First-principles data

compound  theory  remark  BDE at 0 K [eV]
unimolecular gas-phase decomposition of Mo(CO) to Mo + CO  r2SCAN-D4//ωB97X-D3(BJ)  not checked against measurements  0.64
gas-phase dissociation Se(NMe2)2 → Se(NMe2) + NMe2  r2SCAN-D4//ωB97X-D3(BJ)  not checked against measurements  1.54
TaHCl4 → TaCl4 + H (gas phase)  PBE0-D3(BJ)//ωB97X-D3(BJ)  not checked against measurements  2.39
dissociation of gaseous TeO(OH) into TeO and OH  CCSD(T)//ωB97X-D3(BJ)  not checked against measurements  2.78